DFT results

r2SCAN run on UPt₂Cd₂ (space group I4/mmm, #139) finished: maximum local magnetic moment = 1.81 Bohr magnetons, volume magnetization μ0M = 0.00 T, magnitude of the spin polarisation P at the Fermi energy = 0.0 %, E(lowest non-FM order) − E(FM) = -19 meV per magnetic atom
PBE run on GdAs (space group Fm-3m) finished: maximum local magnetic moment = 6.94 Bohr magnetons, volume magnetization μ0M = 1.59 T, magnitude of the spin polarisation P at the Fermi energy = 49 %, E(lowest non-FM order) − E(FM) = 1 meV per magnetic atom
r2SCAN run on Ca₃Mn₄O₈ (space group C2, #5) finished: maximum local magnetic moment = 4.10 Bohr magnetons, volume magnetization μ0M = 0.00 T, E(lowest non-FM order) − E(FM) = -29.8 meV per magnetic atom
r2SCAN run on FePd₃ (space group I4/mmm, #139) finished: maximum local magnetic moment = 3.52 Bohr magnetons, volume magnetization μ0M = 0.85 T, magnitude of the spin polarisation P at the Fermi energy = 33 %, E(lowest non-FM order) − E(FM) = 124 meV per magnetic atom [measured: FePd3 (Cu3Au type, Pm-3m): ordered moment = 2.73 μB (for Fe, 300 K, neutron diffraction and magnetization), saturation moment per atom = 1 μB (approximate value)]
r2SCAN+D4 run on Mo₂TeBr₅ (space group C2/m, #12) finished: maximum local magnetic moment = 2.11 Bohr magnetons, volume magnetization μ0M = 0.00 T, E(lowest non-FM order) − E(FM) = -42 meV per magnetic atom
r2SCAN run on NaRu₃IrO₈ (space group Cm, #8) finished: maximum local magnetic moment = 0.89 Bohr magnetons, volume magnetization μ0M = 0.00 T, magnitude of the spin polarisation P at the Fermi energy = 0.0 %, E(lowest non-FM order) − E(FM) = -33.5 meV per magnetic atom
r2SCAN run on Ca₂ScRuO₆ (space group P1, #1) finished: maximum local magnetic moment = 1.52 Bohr magnetons, volume magnetization μ0M = 0.00 T, E(lowest non-FM order) − E(FM) = -24 meV per magnetic atom
r2SCAN+U run on Cu₃Fe₄ThO₁₂ (space group Im-3, #204) finished: maximum local magnetic moment = 3.90 Bohr magnetons, volume magnetization μ0M = 0.00 T, magnitude of the spin polarisation P at the Fermi energy = 0.0 %, E(lowest non-FM order) − E(FM) = -126 meV per magnetic atom
r2SCAN+U run on AcFeO₃ (space group Imma, #74) finished: maximum local magnetic moment = 3.92 Bohr magnetons, volume magnetization μ0M = 0.00 T, E(lowest non-FM order) − E(FM) = -271 meV per magnetic atom
r2SCAN+U run on Ca2VReO6 (space group P21/c) finished: maximum local magnetic moment = 1.40 Bohr magnetons, volume magnetization μ0M = 0.00 T, E(lowest non-FM order) − E(FM) = -64 meV per magnetic atom
PBE+U run on Cr₂VWO₈ (space group C2/m, #12) finished: maximum local magnetic moment = 2.42 Bohr magnetons, volume magnetization μ0M = 0.64 T, E(lowest non-FM order) − E(FM) = 18 meV per magnetic atom
r2SCAN+rVV10 run on Gd₃BiO₄I₄ (space group Amm2, #38) (remark: the magnetic order is undecided) finished: maximum local magnetic moment = 6.86 Bohr magnetons, volume magnetization μ0M = 0.00 T, E(lowest non-FM order) − E(FM) = -3 meV per magnetic atom